First-principles data

ferroelectric orthorhombic HfO2, substitutional tantalum impurity at the hafnium site complexed with a hydrogen interstitial defect, ground-state structure at each charge state q by r²SCAN (remark: the supercell may bias an open shell's anisotropy; not checked against measurements) => slope of the formation energy with tensile biaxial strain in the (001) plane (charge -1, Fermi level at the valence band top) 47 meV/%, slope of the formation energy with tensile strain under uniaxial stress along [100] (charge -1, Fermi level at the valence band top) 38 meV/%
quartz (SiO2) (P3_221), substitutional germanium impurity at the silicon site complexed with an oxygen interstitial, ground-state structure at each charge state q by HSE06 (remark: the supercell may bias an open shell's anisotropy; not checked against measurements) => slope of the formation energy with tensile biaxial strain in the (001) plane (charge -1, Fermi level at the valence band top) -43 meV/%, slope of the formation energy with tensile strain under uniaxial stress along [100] (charge -1, Fermi level at the valence band top, minimum over orientations) -34 meV/%, slope of the formation energy with tensile strain under uniaxial stress along [100] (charge -1, Fermi level at the valence band top, maximum over orientations) -9 meV/%
zircon-type HfSiO4, substitutional cobalt impurity at the hafnium site, ground-state structure at each charge state q by r²SCAN (remark: the supercell may bias an open shell's anisotropy; a doubtful electronic state; not checked against measurements) => slope of the formation energy with tensile biaxial strain in the (001) plane (charge 0) 136 meV/%, slope of the formation energy with tensile strain under uniaxial stress along [100] (charge 0, minimum over orientations) 64 meV/%, slope of the formation energy with tensile strain under uniaxial stress along [100] (charge 0, maximum over orientations) 64 meV/%
alpha-Al2O3, substitutional zinc impurity at the aluminum site complexed with an aluminum-site vacancy, ground-state structure at each charge state q by r²SCAN (remark: the supercell may bias an open shell's anisotropy; not checked against measurements) => slope of the formation energy with tensile biaxial strain in the (001) plane (charge -2, Fermi level at the valence band top) -361 meV/%, slope of the formation energy with tensile strain under uniaxial stress along [100] (charge -2, Fermi level at the valence band top, minimum over orientations) -141 meV/%, slope of the formation energy with tensile strain under uniaxial stress along [100] (charge -2, Fermi level at the valence band top, maximum over orientations) -116 meV/%
bixbyite In2O3 (Ia-3), substitutional gallium impurity at the indium site complexed with a fluorine interstitial defect, ground-state structure at each charge state q by r²SCAN (remark: the supercell may bias an open shell's anisotropy; not checked against measurements) => slope of the formation energy with tensile biaxial strain in the (001) plane (charge 0, minimum over orientations) -18 meV/%, slope of the formation energy with tensile biaxial strain in the (001) plane (charge 0, maximum over orientations) 29 meV/%, slope of the formation energy with tensile strain under uniaxial stress along [110] (charge 0, minimum over orientations) -56 meV/%, slope of the formation energy with tensile strain under uniaxial stress along [110] (charge 0, maximum over orientations) 44 meV/%
beta-Ga2O3 (C2/m), substitutional lithium impurity at the gallium site complexed with a substitutional zinc impurity at the gallium site, ground-state structure at each charge state q by DD-r²SCAN (remark: the supercell may bias an open shell's anisotropy; not checked against measurements) => slope of the formation energy with tensile biaxial strain in the (001) plane (charge 0) -248 meV/%, slope of the formation energy with tensile strain under uniaxial stress along [100] (charge 0) -163 meV/%
baddeleyite (ZrO2), substitutional chlorine impurity at the oxygen site complexed with a substitutional tantalum impurity at the zirconium site, ground-state structure at each charge state q by r²SCAN (remark: the supercell may bias an open shell's anisotropy; not checked against measurements) => slope of the formation energy with tensile biaxial strain in the (001) plane (charge +1, Fermi level at the valence band top) -165 meV/%, slope of the formation energy with tensile strain under uniaxial stress along [100] (charge +1, Fermi level at the valence band top) 31 meV/%